DFT results

Q: What does r2SCAN+rVV10 give for LuAl7Si16O40(O2)4 [P1]?
A: The formation energy is -2.90 eV atom⁻¹.

Task: estimate the r2SCAN result for Ti3O4 [I4/mmm].
Answer: elastic shear modulus 119 GPa and Young's modulus 306 GPa

Task: estimate the r2SCAN result for MnAl2Si [P42/mnm].
Answer: ρ_calc 3.76 g cm⁻³, decomposition energy (negative if stable) 88 meV per atom and E_coh per atom 3.93 eV atom⁻¹

Q: What does r2SCAN+rVV10 give for a (011) slab of RbSnTe3 [P-1] (remark: perhaps lowered by a distortion)?
A: The surface energy σ is 0.31 J m-2.